According to ωB97X-D3(BJ), gaseous CoH(PF3)4 has a dipole moment of 0.28 D.
According to RPBE//rev-vdW-DF2, TaF(ad) → Ta(ad) + F(ad) on the Si-terminated TaSi2(10-12) slab pre-dosed with 3.9 Cl per nm² (1.53 nm² cell) (remark: this method puts whole depositions too far uphill; an adsorbed state may be short-lived) has a reaction energy (each species adsorbed separately) of 1.22 eV.
At the PBEsol level, BAs [F-43m] (in shear on (111) along [1-10], other stresses relaxed) (remark: not checked against measurements) shows an engineering shear strain at the peak stress of 31.5 %.
At the HSE06+D3(BJ)//r²SCAN+rVV10 level, Y_1 on clean InP(110) (remark: the same calculation in r2SCAN+rVV10 missed its lab check on metal adatoms; the adatom is metastable, as it's lower once it enters or rearranges the surface; it lies within the top layers, so is no ordinary adatom) shows an adsorption energy from the free atom (negative if bound) of -4.847 eV.